First-principles data

* AlInGa₂PSb₃ [Pm]: MACE-MPA-0 (machine-learned potential) formation energy -0.17 eV atom⁻¹